DFT results

A Fe-on-In substitution (FeIn) in ZnInGaO₄ (indium gallium zinc oxide) (space group No. 160) (ordered model, neutral, 5 unpaired electrons, averaged over directions) was studied in PBEsol (partly with r2SCAN force constants) + T-matrix and Boltzmann transport (remark: the same calculation in r2SCAN missed its lab check; leaves out scattering by the defect's spin or reorientation; the real, disordered material conducts heat much less well), where its phonon thermal conductivity at room temperature and a defect density of 1 × 10¹⁷ cm⁻³ equals 23.2 W m-1 K-1, its κ_lat(300 K) at a defect concentration of 1×10¹⁸ cm⁻³ equals 23.2 W m-1 K-1, its lattice thermal conductivity κ_l (300 K, 1e19 defects/cm³) equals 23.1 W m-1 K-1, its phonon thermal conductivity at room temperature and a defect density of 1 × 10²⁰ cm⁻³ equals 22.0 W m-1 K-1 and its lattice thermal conductivity at room temperature for a defect concentration of 1 × 10²¹ cm⁻³ equals 16.9 W m-1 K-1. As in an interstitial position (Asᵢ) in c-boron nitride (charge -1, no free-carrier scattering, 1e20 defects/cm³) was studied in r2SCAN + T-matrix and Boltzmann transport (remark: this method missed its lab check on dopants that give free carriers; the defect's scattering is probably a little low), where its lattice thermal conductivity at room temperature with a boundary scattering length of 20 nm equals 47.8 W m-1 K-1, its lattice thermal conductivity at room temperature with a boundary scattering length of 100 nm equals 97.9 W m-1 K-1 and its lattice thermal conductivity at room temperature with a boundary scattering length of 1000 nm equals 155 W m-1 K-1. Within r2SCAN + T-matrix and Boltzmann transport, a P-on-N substitution (PN) in wurtzite aluminum nitride (space group No. 186) (charge +1, 1 unpaired electron, no free-carrier scattering, 1e20 defects/cm³, averaged over directions) (remark: this method missed its lab check on dopants that give free carriers; the defect's scattering is probably a little low; leaves out scattering by the defect's spin or reorientation) is found to have a LTC at room temperature with the defect modelled solely by changes in interatomic force constants of 118 W m-1 K-1. Zn on Si's site in diamond cubic Si (space group Fd-3m) (charge -2, no free-carrier scattering) was studied in HSE06 (partly with r2SCAN force constants) + T-matrix and Boltzmann transport (remark: the same calculation in r2SCAN missed its lab check on dopants that give free carriers), where its phonon thermal conductivity at room temperature and a defect density of 1 × 10¹⁷ cm⁻³ equals 173 W m-1 K-1, its κ_lat(300 K) at a defect concentration of 1×10¹⁸ cm⁻³ equals 169 W m-1 K-1, its lattice thermal conductivity κ_l (300 K, 1e19 defects/cm³) equals 148 W m-1 K-1, its phonon thermal conductivity at room temperature and a defect density of 1 × 10²⁰ cm⁻³ equals 92.5 W m-1 K-1 and its lattice thermal conductivity at room temperature for a defect concentration of 1 × 10²¹ cm⁻³ equals 38.8 W m-1 K-1. A Zr-on-B substitution (ZrB) in zinc-blende boron phosphide (space group No. 216) (charge +1, Zr relaxed off the site, no free-carrier scattering) was studied in PBEsol (partly with r2SCAN force constants) + T-matrix and Boltzmann transport (remark: the same calculation in r2SCAN missed its lab check on dopants that give free carriers; rough, as it's largely extrapolated to long waves; from a small supercell, whose images affect the defect strongly), where its lattice thermal conductivity at room temperature for a defect concentration of 1 × 10²¹ cm⁻³ equals 37.9 W m-1 K-1. Within PBEsol (partly with r2SCAN force constants) + T-matrix and Boltzmann transport, P on O's site in alpha-Ga2O3 (space group R-3c) (charge -1, no free-carrier scattering, 1e20 defects/cm³, averaged over directions) (remark: the same calculation in r2SCAN missed its lab check on dopants that give free carriers) is found to have a lattice thermal conductivity κ_L at room temperature in the mass-only approximation for defect scattering of 15.2 W m-1 K-1. Ba on Ga's site in zinc-blende GaAs (space group F-43m) (charge -1, Ba relaxed off the site, no free-carrier scattering, 1e20 defects/cm³) was studied in HSE06 (partly with r2SCAN force constants) + T-matrix and Boltzmann transport (remark: the same calculation in r2SCAN missed its lab check on dopants that give free carriers; from a small supercell, whose images affect the defect strongly; rough, as an atom is too loosely held to be harmonic), where its lattice thermal conductivity κ_L at room temperature in the mass-only approximation for defect scattering equals 34.7 W m-1 K-1. Within HSE06 (partly with r2SCAN force constants) + T-matrix and Boltzmann transport, a Ni-on-C substitution (NiC) in 4H-silicon carbide (4H polytype, quasi-cubic (k) C site, neutral, averaged over directions) (remark: the same calculation in r2SCAN missed its lab check; rough, as it's largely extrapolated to long waves; from a small supercell, whose images affect the defect strongly) is found to have a lattice thermal conductivity at room temperature for a defect concentration of 1 × 10²¹ cm⁻³ of 36.9 W m-1 K-1.